Compound	Method	Spin multiplicity of the lowest-energy spin state
gaseous ReCp(CO)2(N2)	ωB97M-V//PBE0-D3(BJ)	1